Formula  Space group  System  Theory  Remark  Result
Ho-doped antipolar orthorhombic Pbca ZrO₂ with 6.25% Ho on the cation sites and 1.56% charge-compensating O vacancies on the O sites  -  stress-free, Zr₃₀Ho₂O₆₃ SQS supercell, one configuration  r2SCAN meta-GGA  not checked against measurements  energy relative to the polar Pca21 phase -5.4 meV per formula unit
hexagonal gallium mononitride  -  Vac_{Ga}-O_{N} pair, spin magnetic moments of 1 and 0 μB in charge states -1 and -2, respectively  HSE06 hybrid DFT  from an extrapolated curve; such barriers missed their lab check, and real ones can be far lower  classical capture barrier from the configuration-coordinate curves (hole capture at charge -2) 1.18 eV
polar orthorhombic (Pca21) ZrO2  -  (101) film at -1% biaxial strain, uniform polarization reversal with oxygen crossing the cation planes, through Pbcm  r2SCAN meta-GGA  the same calculation in r2SCAN+rVV10 missed its lab check; real films switch at far lower fields  intrinsic coercive field from the path's steepest slope (forward) 14.1 MV/cm; intrinsic coercive field from the path's steepest slope (backward) 14.1 MV/cm
o-Hf₀.₅Zr₀.₅O₂(100) on a-SiO₂  -  O atom (bonded to 1 H at 0.96 Å, 2 Hf at 2.21 to 2.37 Å and 1 Zr at 2.29 Å; bonded to the added H; 4.5 Å into the orthorhombic Hf0.5Zr0.5O2 from the interface) at interstitial H (charge +1; 3.9 Å into the orthorhombic Hf0.5Zr0.5O2 from the interface) in a stack  HSE06 ΔSCF  atoms' shifts narrowly missed their lab check; one small model of the interface; the alloy is an ordered stand-in  core-level O 1s binding-energy shift (relative to the same atom without the defect) 2.63 eV
non-crystalline Ga-Zn oxide of metal composition Ga:Zn = 2:1  -  O atom (bonded to 2 Ga and 1 Zn; 3.65 Å from the defect) at interstitial H (charge -1; as a hydroxyl; nearest metals Zn at 2.3 Å, Ga at 2.4 Å, Ga at 2.5 Å, Ga at 2.7 Å and Ga at 2.8 Å)  r2SCAN meta-GGA  not checked against measurements; a learned potential made the glass; metals trap two of the electrons; includes a lasting rearrangement of the glass; without the cell's charged background, about 0.2 eV higher per unit of positive charge; with the core hole its sign may differ  initial-state O 1s binding-energy shift (relative to its element's mean in the defect-free film) 0.15 eV; initial-state O 1s binding-energy shift (relative to the same atom without the defect) 0.17 eV
otherwise H-covered Si(110)  -  band of the Si-H stretch of SiH bonded to three Si (4 modes per cell) beside the reacting site before the step GaCl3(g) → GaCl2* + Cl* (at two bonded surface atoms (bare Si and bare Si)), 1.3 nm² cell  r²SCAN+rVV10  not checked against measurements  infrared intensity (per cell, field normal to the surface) 38 km/mol
(0001)-oriented β-Si₃N₄ with 6.0 NH₂ and 6.0 NH surface species per nm²  -  band of the bend of NH bonded to two Si (one mode per cell) at the reacting site after the step N-H* + N-HfCl3* → (N)2HfCl2* + HCl (earlier: HfCl4 binds at N-H and loses Cl as HCl), simulation cell of 1.5 nm²  r²SCAN+rVV10  not checked against measurements; the product may have lower forms  infrared intensity (per cell, field normal to the surface) 5.8 km/mol
an extra Na atom in amorphous Ta2N  -  relaxed from the largest voids, mean over sites  r2SCAN meta-GGA  this method missed its lab check; a learned potential made the glass; the glass settled further at some sites; a lower path may be missing; an estimate, as the glass settled further at some sites; single hops understate the barrier to diffusion  solution energy at the easiest hop's saddle (against bulk Na) 4.15 eV
pristine ZrN(100)  -  ordered monolayer of the thiol C4H10S (R-SH → RS* + ½ H2, R = butyl), areal density 4.77 nm⁻², 1-molecule supercell  rev-vdW-DF2  -  number of gauche bonds in the tails 0 per cell; mean number of bonds to the surface 2 per molecule; mean bond length from the molecule's S to the surface's Zr 2.73 Å
4H-SiC(0001) surface with 1 ML OH (one per outermost Si atom)  -  ordered monolayer of the aminosilane C11H19NSi (O-H* + R-SiMe2(NMe2) → O-SiMe2R* + HNMe2, R = benzyl)  rev-vdW-DF2  not checked against measurements; on the hexagonally stacked one of this polytype's two terraces; a small difference, which magnifies errors  reaction energy per added molecule (on going from 2.04 to 2.44 per nm², negative if favourable) 0.6 eV; reaction energy per added molecule (on going from 2.44 to 3.05 per nm², negative if favourable) -0.9 eV
amorphous oxide with a metal composition of In:Ga:Zn = 1:4:1  -  Ga atom (neighbours O at 1.84, 1.84, 1.85 and 1.86 Å; nearest metal Zn at 3.02 Å; 2.39 Å from the defect) at interstitial H (charge +1; as a hydroxyl; nearest metals Ga at 2.4 Å, Zn at 2.5 Å, Ga at 3.1 Å, Ga at 3.2 Å and Ga at 3.3 Å)  r²SCAN ΔSCF  not checked against measurements; a learned potential made the glass; includes a lasting rearrangement of the glass; without the cell's charged background, about 0.2 eV higher per unit of positive charge  core-level Ga 2p binding-energy shift (relative to its element's mean in the defect-free film) 0.51 eV
NbAl3  I4/mmm  Re on Nb's site  RPBE on r²SCAN geometries  not checked against measurements  solution energy (against bulk Re and bulk Nb) 1.24 eV
O absorbed interstitially beneath the Si-terminated (021) surface of C49 TiSi₂  -  axes a < c < b, the most weakly bound atom of an adsorbed layer of 4.9 O atoms/nm² (4 per cell), with the others left on the surface, most stable site 2.37 to 4.73 Å deep  rev-vdW-DF2  the real surface would probably be partly covered by its own adatoms  vibrational frequency of O in the fixed host (lowest of three modes) 433 cm⁻¹; vibrational frequency of O in the fixed host (middle of three modes) 488 cm⁻¹; vibrational frequency of O in the fixed host (highest of three modes) 673 cm⁻¹
subsurface interstitial Cl under the Co/Si-terminated CoSi2(110) surface  -  1.2 Cl atoms/nm², most stable site up to 2.15 Å deep  rev-vdW-DF2  this method missed its lab check on pure metals; metastable, as a structure with a displaced host atom lies over 1 eV lower  absorption energy (Cl taken from gaseous HCl minus ½ H2, negative if exothermic) 5.16 eV; energy relative to Cl on the surface 6.25 eV
amorphous oxide with a metal composition of In:Ga:Zn = 2:1:1  -  13 O atoms (those within 4 Å of the defect) at an O vacancy holding one H (charge -1; as H on metal; the missing O was bonded to 1 In, 1 Ga and 1 Zn; nearest metals Ga at 1.5 Å, In at 1.9 Å, Zn at 2.4 Å, Ga at 3.4 Å and Ga at 3.6 Å)  r2SCAN meta-GGA  not checked against measurements; a learned potential made the glass; it may ionize in a larger cell; metals trap two of the electrons, and in HSE06 such forms are almost never as stable as charge +1; without the cell's charged background, about 0.2 eV higher per unit of positive charge  mean initial-state O 1s binding-energy shift (relative to the same atoms without the defect) -0.07 eV
an extra Ti atom in hydrogenated amorphous silicon nitride (SiN:H) with 20% H  -  charge +2, Fermi level at mid-gap, mean over cells' lowest sites  r²SCAN+rVV10 on r²SCAN geometries  not checked against measurements; the glass is a bond-switching model  solution energy (against bulk Ti) 0.58 eV; solution energy (against a free Ti atom) -4.30 eV
polar orthorhombic Hf₀.₅Zr₀.₅O₂ (space group Pca2_1) with 3.12% of the cations replaced by Y and 1.56% of the anions replaced by H  -  0 GPa, one Zr₁₆Hf₁₅YO₆₃H quasirandom supercell, spatially uniform +P to −P switching, tetragonal pathway  r2SCAN meta-GGA  the same calculation in r2SCAN+rVV10 missed its lab check; real films switch at far lower fields  intrinsic coercive field from the path's steepest slope (forward) 12.2 MV/cm; intrinsic coercive field from the path's steepest slope (backward) 12.4 MV/cm
hydroxylated hexagonal La2O3(0001), with 10.0 OH per nm²  -  surface O atom (bonded to H and 3 La, and to Zr of the adsorbate; donating an H bond to O; 0.1 Å below the adsorbate-free surface's top heavy atom) beside the adsorbed product of the step O-Zr(NMe2)3* + H2O → O-Zr(NMe2)2(OH)* + HNMe2 (earlier: Zr(NMe2)4 binds at O-H and loses NMe2 as HNMe2), coverage 0.83 per nm²  PBEsol ΔSCF on r²SCAN+rVV10 geometries  its lab check passed, but had no case like this; one of several forms of this termination; the surface is metastable, as it has a lower form; the substrate's O line converged slowly; the product may have lower forms; a little less sure, as it converged slowly  core-level O 1s binding-energy shift (relative to the substrate's own line) 1.81 eV
α-Al2O3  R-3c  Ge on Al's site next to N on O's site, charge +1, spin 1/2, about C1 symmetry, nucleus: O with 4 Al at 1.85 to 1.99 Å, 2.73 Å from the atom with the most spin  HSE06 hybrid DFT  -  principal ¹⁷O hyperfine value (smallest in size) 0.69 MHz; principal ¹⁷O hyperfine value (middle in size) 0.72 MHz; principal ¹⁷O hyperfine value (largest in size) -6.43 MHz; core-polarization part of the isotropic ¹⁷O hyperfine coupling 1.64 MHz
hafnium zirconate (HfZrO₄)  Pc, monoclinic  Y_{Hf}-Sr_{Hf} pair, polar orthorhombic phase, Hf and Zr in alternate (001) planes, charge 0, spin 1/2, about C1 symmetry, nucleus: Zr with 7 O at 2.06 to 2.23 Å, 2.13 Å from the atom with the most spin  DD-PBE0 on HSE06 geometries  a lower, rearranged state exists  quadrupole coupling eQVzz/h of ⁹¹Zr 29.9 MHz; net spin on the atom (in its Voronoi cell) -0.021 electrons
amorphous InGaZnO4  -  reaction Ga-O + H2O → Ga-OH + H-O of one molecule with one Ga-O bond, at one 1.87 Å bond picked as typical, with the attacked Ga bonded to 5 O, and the leaving O to 1 Ga, 2 Zn and 1 In at angles of 103°, 106° and 131° to the bond, in the product  r²SCAN+rVV10  a learned potential made the glass; other bonds change too; the attacked bond doesn't fully break  Bader charge of the attacked Ga 1.99 e; Bader charge of the leaving O -1.34 e; Bader charge of the molecule's O -1.33 e; Bader charge of the transferred H 0.65 e
amorphous oxide with a metal composition of In:Ga:Zn = 3:2:1  -  In atom (bonded to 6 O; 3.08 Å from the defect) at interstitial H (charge -1; as H on metal; nearest metals In at 1.9 Å, In at 2.2 Å, In at 2.7 Å, In at 2.8 Å and Ga at 2.9 Å)  LAK on r²SCAN geometries  such values missed their lab check, which had only other elements; a learned potential made the glass; usually not the lowest form at this charge  quadrupole coupling C_Q of ¹¹⁵In 168 MHz
the aqueous cleavage of the Ti-N bond of Ti(OH)3-NH2 (a cluster model of the oxidised surface of a nitride of Ti) by HF2⁻  -  3 further explicit waters, etchant at 1 mol/L, a path on which the metal first binds the new group  LC-ωPBE-D3(BJ)/SMD//B3LYP-D4  this method missed its lab check; includes the metal's uptake of water; the metal may hold too few waters  Gibbs energy of the reactant complex relative to the separated reactants (25 °C) -5.8 kJ/mol; Gibbs energy of the first intermediate relative to the separated reactants (with the bond whole and a new group other than water on the metal, 25 °C) -34.3 kJ/mol; Gibbs energy of the second transition state relative to the separated reactants (Ti-F forms, 25 °C) -20.4 kJ/mol
HfO₂:Al (Pca2₁, 12.5% cation-site substitution, 3.12% of O sites vacant for charge balance)  -  in-plane cell vectors of the polar phase's (111) plane scaled by -2% biaxial strain, own orientation of lowest energy, one special quasi-random Hf₂₈Al₄O₆₂ cell  HSE06 on r²SCAN+rVV10 geometries  not checked against measurements; a more distorted form of the stress-free polar phase is lower  highest filled level relative to the polar Pca21 film's (aligned at the anions) 0.00 eV; lowest empty level relative to the polar Pca21 film's (aligned at the anions) 0.00 eV